Simulation summary

DFT (PBE) run on B3PAsSb in P3m1 finished: formation energy = 0.09 eV/atom